First-principles data

Within hybrid DFT (HSE06), a hydrogen–hydrogen defect pair (H$_{\mathrm{i}}$–H$_{\mathrm{i}}$) in BN (F-43m) (charge +1, spin 1/2, about C3v symmetry, nucleus: N with 1 H at 0.98 Å and 3 B at 1.54 Å, 3.71 Å from the atom with the most spin) (remark: this charge is never the stable one) is found to have an a$_{iso}$(¹⁴N) of 5.68 MHz, an axial part b of the ¹⁴N hyperfine interaction (A∥ = a$_{iso}$ + 2b) of 1.36 MHz, a C$_Q$(¹⁴N) of 1.54 MHz, an EFG asymmetry (V$_{xx}$ − V$_{yy}$)/V$_{zz}$ of 0.00, a spin density integrated over the atom's Voronoi cell of 0.018 electrons and a l = 0 projected spin population in the atom's PAW sphere of 0.002 electrons.
Within hybrid DFT (HSE06), a magnesium–scandium defect pair (Mg$_{\mathrm{Al}}$–Sc$_{\mathrm{Al}}$) in 2H-AlN (charge 0, spin 1/2, about Cs symmetry, nucleus: N with 2 Al at 1.84 Å, 1 Mg at 1.99 Å and 1 Sc at 2.05 Å, 3.22 Å from the atom with the most spin) is found to have an a$_{iso}$(¹⁴N) of 3.17 MHz, an axial part b of the ¹⁴N hyperfine interaction (A∥ = a$_{iso}$ + 2b) of 4.04 MHz, a C$_Q$(¹⁴N) of -0.60 MHz, an EFG asymmetry (V$_{xx}$ − V$_{yy}$)/V$_{zz}$ of 0.25, a spin density integrated over the atom's Voronoi cell of 0.077 electrons and a l = 0 projected spin population in the atom's PAW sphere of 0.002 electrons.
Gallium-site iridium in wurtzite GaN (P6$_3$mc) (charge +1, spin 1/2, about Cs symmetry, nucleus: N with 3 Ga at 1.94 to 1.99 Å and 1 Ir at 1.99 Å, 1.99 Å from the atom with the most spin, mean of 2 alike) was studied in hybrid DFT (HSE06), where its a$_{iso}$(¹⁴N) equals 16.5 MHz, its axial part b of the ¹⁴N hyperfine interaction (A∥ = a$_{iso}$ + 2b) equals 6.62 MHz, its C$_Q$(¹⁴N) equals 1.16 MHz, its EFG asymmetry (V$_{xx}$ − V$_{yy}$)/V$_{zz}$ equals 0.29, its spin density integrated over the atom's Voronoi cell equals 0.120 electrons and its l = 0 projected spin population in the atom's PAW sphere equals 0.006 electrons.
Within DD-PBE0 on HSE06 geometries, a carbon–hafnium defect pair (C$_{\mathrm{Si}}$–Hf$_{\mathrm{Si}}$) in β-Si$_3$N$_4$ (charge +1, spin 1/2, about C1 symmetry, nucleus: N with 3 Si at 1.74 to 1.75 Å, 2.89 Å from the atom with the most spin) is found to have an a$_{iso}$(¹⁴N) of 4.23 MHz, an axial part b of the ¹⁴N hyperfine interaction (A∥ = a$_{iso}$ + 2b) of 2.73 MHz, a C$_Q$(¹⁴N) of -1.96 MHz and a spin density integrated over the atom's Voronoi cell of 0.046 electrons.